| crystal | theory | remark | ΔE of reaction with adsorbates at infinite separation [eV] |
|---|---|---|---|
| the reaction AlH2(N(CH3)3)* → AlH(N(CH3)3)* + H* on Al/Cu-terminated η2-CuAl(001) (axes b < c < a) | rev-vdW-DF2 | this method puts whole depositions too far uphill | 0.20 |
| the reaction Si3H8* + I* → SiH3SiH2SiH2* + HI* on Si-terminated HfSi(210) (axes b < c < a) | RPBE//rev-vdW-DF2 | not checked against measurements; an adsorbate has partly split | 0.97 |